Q: What does r2SCAN on HSE06 geometries give for In on Ga's site next to a vacancy of Ga in β-Ga2O3 (C2/m) (charge -2, spin 1/2, on the Ga site with 4 O at a mean 1.84 Å and the Ga site with 6 O at a mean 2.00 Å, about Cs symmetry, nucleus: Ga with 6 O at 1.87 to 2.19 Å, part of the defect, 6.53 Å from the atom with the most spin) (remark: the isotropic part lacks core polarization; in a test radical the isotropic part was over 25% off the all-electron value)?
A: The isotropic ⁶⁹Ga hyperfine coupling a is -1.25 MHz and the axial ⁶⁹Ga hyperfine coupling b (A∥ = a + 2b) is 0.09 MHz.

Q: What does PBEsol on HSE06 geometries give for a nitrogen-site vacancy neighboring indium substituting for gallium in α-gallium mononitride (charge +2, spin 1/2, about Cs symmetry, nucleus: Ga with 4 N at 1.92 to 1.95 Å, 3.22 Å from the atom with the most spin) (remark: rough, as it's sensitive to the k-mesh; the isotropic part lacks core polarization)?
A: The isotropic ⁶⁹Ga hyperfine coupling a is 22.2 MHz and the axial ⁶⁹Ga hyperfine coupling b (A∥ = a + 2b) is 1.10 MHz.

Task: estimate the DD-PBE0 on HSE06 geometries result for an oxygen interstitial neighboring gallium substituting for indium in bixbyite diindium trioxide (charge +1, spin 1/2, on the In site with 6 O at a mean 2.19 Å, about C1 symmetry, nucleus: Ga with 6 O at 1.90 to 2.21 Å, part of the defect, 2.01 Å from the atom with the most spin) (remark: the isotropic part lacks core polarization).
Answer: isotropic ⁶⁹Ga hyperfine coupling a -32.6 MHz and axial ⁶⁹Ga hyperfine coupling b (A∥ = a + 2b) -0.68 MHz

Q: What does r2SCAN on HSE06 geometries give for an interstitial copper atom neighboring gallium substituting for silicon in low quartz (silicon(IV) oxide) (charge -1, spin 1/2, about C1 symmetry, nucleus: Ga with 4 O at 1.77 to 1.85 Å, part of the defect, 2.82 Å from the atom with the most spin) (remark: this charge is never the stable one; the isotropic part lacks core polarization; in a test radical the isotropic part was over 25% off the all-electron value)?
A: The isotropic ⁶⁹Ga hyperfine coupling a is 13.4 MHz and the axial ⁶⁹Ga hyperfine coupling b (A∥ = a + 2b) is 0.25 MHz.

Q: What does r2SCAN on HSE06 geometries give for osmium substituting for gallium in indium gallium zinc oxide (P2/m, No. 10) (Ga and Zn ordered in rows, charge 0, spin 3/2, about Cs symmetry, nucleus: Ga with 5 O at 1.84 to 2.24 Å, 3.44 Å from the atom with the most spin, mean of 2 alike) (remark: the isotropic part lacks core polarization; in a test radical the isotropic part was over 25% off the all-electron value)?
A: The isotropic ⁶⁹Ga hyperfine coupling a is 62.0 MHz and the axial ⁶⁹Ga hyperfine coupling b (A∥ = a + 2b) is 2.34 MHz.

Q: What does DD-PBE0 on HSE06 geometries give for Cd on Ga's site next to a vacancy of P in zinc-blende GaP (F-43m) (charge +1, spin 1/2, about Cs symmetry, nucleus: Ga with 4 P at 2.36 to 2.39 Å, 3.68 Å from the atom with the most spin, mean of 2 alike, the higher in isotropic coupling's size of 2 such) (remark: this charge is never the stable one; the isotropic part lacks core polarization)?
A: The isotropic ⁶⁹Ga hyperfine coupling a is 26.7 MHz and the axial ⁶⁹Ga hyperfine coupling b (A∥ = a + 2b) is 1.90 MHz.

Task: estimate the r2SCAN on HSE06 geometries result for an interstitial fluorine atom neighboring gallium substituting for zirconium in monoclinic zirconium(IV) oxide (P21/c, No. 14) (charge -1, spin 1/2, about C1 symmetry, nucleus: Ga with 4 O at 1.90 to 1.97 Å, part of the defect, 3.56 Å from the atom with the most spin) (remark: this charge is never the stable one; the isotropic part lacks core polarization; in a test radical the isotropic part was over 25% off the all-electron value).
Answer: isotropic ⁶⁹Ga hyperfine coupling a -0.79 MHz and axial ⁶⁹Ga hyperfine coupling b (A∥ = a + 2b) 0.27 MHz

Task: estimate the DD-PBE0 on HSE06 geometries result for an interstitial tungsten atom in zinc blende gallium monoarsenide (F-43m, No. 216) (charge +3, spin 3/2, about Td symmetry, nucleus: Ga with 4 As at 2.37 to 2.53 Å and 1 W at 2.69 Å, 2.69 Å from the atom with the most spin, mean of 4 alike) (remark: the isotropic part lacks core polarization).
Answer: isotropic ⁶⁹Ga hyperfine coupling a -33.0 MHz and axial ⁶⁹Ga hyperfine coupling b (A∥ = a + 2b) -0.28 MHz